Relaxed structures from a DFT study of In on Pd's site at the 1/2⟨110⟩ edge dislocation in Pd (Fm-3m)

They can include metastable forms and reference structures, such as a clean host or a free molecule. Learned potentials proposed many of the starting structures, and made any amorphous part.

The defect in the perfect supercell (InPd287), relaxed in PBEsol with the first 48 atoms held:
288
Lattice="21.9351 0 0 10.9675 20.1486 0 0 0 9.4982" pbc="T T T"
Pd 5.484 6.716 0
Pd 8.226 6.716 0
Pd 10.968 6.716 0
Pd 13.709 6.716 0
Pd 9.597 2.239 0.792
Pd 17.822 8.955 0.792
Pd 20.564 8.955 0.792
Pd 23.306 8.955 0.792
Pd 20.564 15.671 0.792
Pd 8.226 4.478 1.583
Pd 10.968 4.478 1.583
Pd 19.193 11.194 1.583
Pd 21.935 11.194 1.583
Pd 9.597 0 2.375
Pd 6.855 6.716 2.375
Pd 9.597 6.716 2.375
Pd 12.339 6.716 2.375
Pd 20.564 13.432 2.375
Pd 16.451 8.955 3.166
Pd 19.193 8.955 3.166
Pd 21.935 8.955 3.166
Pd 24.677 8.955 3.166
Pd 9.597 4.478 3.958
Pd 20.564 11.194 3.958
Pd 5.484 6.716 4.749
Pd 8.226 6.716 4.749
Pd 10.968 6.716 4.749
Pd 13.709 6.716 4.749
Pd 9.597 2.239 5.541
Pd 17.822 8.955 5.541
Pd 20.564 8.955 5.541
Pd 23.306 8.955 5.541
Pd 20.564 15.671 5.541
Pd 8.226 4.478 6.332
Pd 10.968 4.478 6.332
Pd 19.193 11.194 6.332
Pd 21.935 11.194 6.332
Pd 9.597 0 7.124
Pd 6.855 6.716 7.124
Pd 9.597 6.716 7.124
Pd 12.339 6.716 7.124
Pd 20.564 13.432 7.124
Pd 16.451 8.955 7.915
Pd 19.193 8.955 7.915
Pd 21.935 8.955 7.915
Pd 24.677 8.955 7.915
Pd 9.597 4.478 8.707
Pd 20.564 11.194 8.707
Pd 0.012 0.017 0.001
Pd 5.49 0.001 0
Pd 8.228 0.001 0.001
Pd 10.966 0.001 0.001
Pd 13.704 0.002 0.001
Pd 19.183 0.018 0.001
Pd 8.225 13.426 0.005
Pd 10.969 13.426 0.004
Pd 13.711 13.43 0.001
Pd 16.452 13.431 -0.001
Pd 19.193 13.432 0
Pd 21.934 13.432 0
Pd 24.676 13.431 -0.001
Pd 27.418 13.43 0
Pd 4.117 2.242 0.791
Pd 6.857 2.24 0.792
Pd 12.338 2.24 0.793
Pd 15.077 2.241 0.792
Pd 20.565 2.245 0.786
Pd 1.38 2.253 0.79
Pd 17.815 2.253 0.791
Pd 6.855 8.953 0.793
Pd 9.597 8.953 0.793
Pd 12.339 8.953 0.793
Pd 15.08 8.956 0.792
Pd 26.048 8.955 0.792
Pd 9.597 15.655 0.806
Pd 12.343 15.668 0.794
Pd 15.085 15.671 0.79
Pd 17.825 15.67 0.791
Pd 23.303 15.67 0.791
Pd 26.043 15.67 0.79
Pd 28.785 15.669 0.794
Pd 2.746 4.484 1.583
Pd 5.486 4.479 1.584
Pd 13.708 4.479 1.583
Pd 16.448 4.484 1.583
Pd 19.193 4.483 1.578
Pd 21.937 4.483 1.578
Pd 8.226 11.189 1.587
Pd 10.968 11.189 1.587
Pd 13.709 11.193 1.584
Pd 16.451 11.194 1.582
Pd 24.677 11.194 1.582
Pd 27.419 11.193 1.584
Pd 10.981 17.911 1.596
Pd 13.721 17.91 1.579
Pd 16.459 17.91 1.582
Pd 19.196 17.91 1.584
Pd 21.933 17.91 1.584
Pd 24.67 17.91 1.583
Pd 27.409 17.91 1.58
Pd 30.15 17.912 1.597
Pd 1.378 0.004 2.371
Pd 4.118 0.001 2.373
Pd 6.858 0.001 2.376
Pd 12.337 0.001 2.376
Pd 15.078 0.001 2.373
Pd 17.818 0.005 2.371
Pd 20.566 0.003 2.372
Pd 4.114 6.718 2.374
Pd 15.08 6.718 2.375
Pd 17.822 6.719 2.373
Pd 20.564 6.719 2.372
Pd 23.307 6.719 2.373
Pd 9.597 13.42 2.388
Pd 12.338 13.43 2.378
Pd 15.08 13.432 2.373
Pd 17.822 13.432 2.374
Pd 23.306 13.432 2.374
Pd 26.047 13.432 2.373
Pd 28.79 13.43 2.378
Pd 2.746 2.242 3.165
Pd 5.486 2.24 3.167
Pd 8.227 2.239 3.167
Pd 10.968 2.239 3.167
Pd 13.709 2.24 3.167
Pd 16.449 2.242 3.165
Pd 19.192 2.243 3.158
Pd 21.938 2.243 3.158
Pd 5.484 8.954 3.166
Pd 8.225 8.952 3.168
Pd 10.968 8.953 3.168
Pd 13.709 8.954 3.167
Pd 10.971 15.669 3.171
Pd 13.714 15.67 3.166
Pd 16.454 15.671 3.165
Pd 19.194 15.671 3.166
Pd 21.934 15.67 3.166
Pd 24.674 15.67 3.165
Pd 27.414 15.67 3.166
Pd 30.157 15.669 3.171
Pd 20.565 4.485 3.949
Pd 4.115 4.479 3.958
Pd 6.856 4.478 3.958
Pd 12.338 4.478 3.958
Pd 15.079 4.479 3.958
Pd 17.822 4.48 3.954
Pd 23.307 4.48 3.954
Pd 6.854 11.191 3.96
Pd 9.597 11.186 3.965
Pd 12.339 11.191 3.96
Pd 15.082 11.192 3.956
Pd 17.823 11.193 3.957
Pd 23.305 11.193 3.957
Pd 26.046 11.192 3.956
Pd 12.357 17.91 3.957
Pd 15.089 17.91 3.957
Pd 17.826 17.91 3.957
Pd 20.564 17.91 3.958
Pd 23.303 17.91 3.958
Pd 26.04 17.91 3.957
Pd 28.772 17.91 3.956
Pd 31.532 17.91 3.956
Pd 0.004 0.002 4.741
Pd 2.748 0.001 4.748
Pd 5.488 0 4.749
Pd 8.228 0 4.75
Pd 10.968 0.001 4.75
Pd 13.708 0 4.75
Pd 16.448 0.001 4.748
Pd 19.191 0.002 4.742
Pd 16.451 6.717 4.748
Pd 19.193 6.719 4.747
Pd 21.936 6.719 4.746
Pd 24.677 6.717 4.748
Pd 13.713 13.429 4.748
Pd 16.453 13.431 4.748
Pd 19.194 13.432 4.749
Pd 21.935 13.432 4.749
Pd 24.675 13.431 4.748
Pd 27.415 13.429 4.749
Pd 8.224 13.428 4.755
Pd 10.969 13.428 4.755
Pd 1.372 2.241 5.535
Pd 4.114 2.239 5.54
Pd 6.856 2.239 5.541
Pd 12.339 2.239 5.541
Pd 15.081 2.239 5.541
Pd 17.823 2.241 5.536
Pd 20.565 2.251 5.525
Pd 6.854 8.952 5.542
Pd 9.597 8.952 5.543
Pd 12.339 8.952 5.542
Pd 15.081 8.953 5.54
Pd 26.047 8.954 5.54
Pd 9.596 15.668 5.54
Pd 12.344 15.667 5.542
Pd 15.084 15.67 5.541
Pd 17.824 15.67 5.539
Pd 23.304 15.67 5.54
Pd 26.044 15.67 5.541
Pd 28.783 15.667 5.541
Pd 2.742 4.478 6.33
Pd 5.484 4.477 6.332
Pd 13.71 4.478 6.332
Pd 16.452 4.478 6.33
Pd 19.194 4.482 6.327
Pd 21.936 4.482 6.327
Pd 8.225 11.188 6.335
Pd 10.969 11.188 6.336
Pd 13.714 11.187 6.331
Pd 16.453 11.192 6.331
Pd 24.675 11.193 6.331
Pd 27.415 11.187 6.331
Pd 10.98 17.908 6.316
Pd 13.721 17.91 6.334
Pd 16.459 17.91 6.331
Pd 19.196 17.91 6.331
Pd 21.933 17.909 6.331
Pd 24.67 17.91 6.332
Pd 27.408 17.91 6.334
Pd 30.149 17.908 6.317
Pd 1.377 0.003 7.119
Pd 4.119 0.001 7.124
Pd 6.859 0.001 7.124
Pd 12.336 0.001 7.124
Pd 15.076 0 7.124
Pd 17.819 0.003 7.119
Pd 20.566 0.016 7.106
Pd 4.113 6.716 7.123
Pd 15.081 6.716 7.123
Pd 17.822 6.718 7.122
Pd 20.564 6.718 7.121
Pd 23.307 6.718 7.121
Pd 9.597 13.425 7.127
Pd 12.347 13.418 7.122
Pd 15.084 13.429 7.122
Pd 17.823 13.431 7.123
Pd 23.305 13.431 7.123
Pd 26.044 13.429 7.123
Pd 28.782 13.418 7.122
Pd 2.744 2.241 7.913
Pd 5.486 2.24 7.916
Pd 8.227 2.24 7.915
Pd 10.968 2.239 7.916
Pd 13.709 2.239 7.915
Pd 16.451 2.241 7.913
Pd 19.193 2.245 7.909
Pd 21.937 2.245 7.908
Pd 5.483 8.953 7.916
Pd 8.226 8.953 7.917
Pd 10.968 8.953 7.917
Pd 13.71 8.953 7.916
Pd 10.979 15.653 7.912
Pd 13.717 15.667 7.916
Pd 16.458 15.669 7.914
Pd 19.195 15.67 7.914
Pd 21.933 15.67 7.915
Pd 24.671 15.669 7.914
Pd 27.412 15.668 7.915
Pd 30.15 15.653 7.912
Pd 4.114 4.479 8.706
Pd 6.855 4.478 8.707
Pd 12.339 4.478 8.707
Pd 15.08 4.479 8.706
Pd 17.822 4.482 8.704
Pd 20.565 4.48 8.701
Pd 23.308 4.482 8.703
Pd 6.854 11.189 8.709
Pd 9.597 11.19 8.71
Pd 12.34 11.189 8.709
Pd 15.081 11.193 8.707
Pd 17.823 11.193 8.707
Pd 23.306 11.193 8.707
Pd 26.048 11.192 8.706
Pd 12.362 17.91 8.705
Pd 15.1 17.909 8.705
Pd 17.832 17.91 8.706
Pd 20.565 17.91 8.707
Pd 23.297 17.91 8.707
Pd 26.029 17.91 8.707
Pd 28.768 17.91 8.707
In 31.532 17.91 8.705
Pd 2.75 0.004 9.496
Pd 16.445 0.004 9.496
Pd 16.451 6.718 9.497
Pd 19.193 6.718 9.495
Pd 21.936 6.718 9.495
Pd 24.678 6.718 9.497
